Simulation summary

SnPtSe2S2, two-dimensional structure | GGA-PBE | lowest optical phonon at the zone centre (negative if imaginary) 87.62 cm⁻¹
GdLiAl3 [I4mm, #107] | MACE-MPA-0 (machine-learned potential) | shear modulus (Hill average) 36.48 GPa | Young's modulus (Hill average) 91.72 GPa | elastic constant C11 101.8 GPa | elastic constant C12 49.70 GPa | elastic constant C13 45.24 GPa | elastic constant C33 85.56 GPa
γ-GaSe [R3m], +2.4% biaxial strain in the (0001) plane, other dimensions held | r²SCAN | hole mass (harmonic mean over directions) 0.295 m_e; vs experiment: GaSe (phase not stated): hole mass 0.5 m_e (density-of-states, approximate value, p-type, Hall constant)
CaAgCoAs2 [I-4m2, #119], biaxial ε∥ = -1%, (001) plane | GGA-PBE | net moment 0.00 μB/atom
Zn3SeTe2 [P63mc, #186] | SevenNet-l3i5 (machine-learned potential) | elastic constant C44 17.41 GPa
Hf3ZrSe8 [C2/m], +1% biaxial strain in the (100) plane | revPBE | calculated smallest direct gap 0.656 eV
Ga2AlN3 [P-3m1], at 8 GPa | PW91 | mean electron mass 0.29 m_e
CsCl-type ruthenium monoaluminide, at 2 gigapascals | DFT-LDA (remark: without LO-TO splitting) | top optical phonon 330 cm-1